First-principles data

| crystal | system | functional | remark | lower bound on log10 of the ratio of the uptake rate on bare Si to that on Al2O3 at 400 °C | lower bound on log10 of the ratio of the uptake rate on bare Si to that on Al2O3 at 500 °C | lower bound on log10 of the ratio of the uptake rate on bare Si to that on Al2O3 at 600 °C | log10 uptake rate ratio (bare Si/Al2O3, 400 °C, upper bound) | log10 uptake rate ratio (bare Si/Al2O3, 500 °C, upper bound) | log10 uptake rate ratio (bare Si/Al2O3, 600 °C, upper bound) |
|---|---|---|---|---|---|---|---|---|---|
| bare buckled-dimer Si(100)-p(2×2) vs a-Al2O3 (7.2 OH/nm²) | initial uptake of GeH4 with no inhibitor, precursor supplied at 10 Pa | transition-state theory on optB88-vdW//r2SCAN+rVV10 (no better than guessing on published processes) | r2SCAN+rVV10 missed its lab check on sticking probabilities; first steps on ideal surfaces, not a film's selectivity; one patch of a glass that a learned potential made; the limits are for a further step that takes 1 s or no time; the slab has a lower form; this approach missed its lab check on selectivity; uptake on Al2O3 is rough; uptake on bare Si may be too low | 6.6 | 5.6 | 4.2 | 10.8 | 9.5 | 7.9 |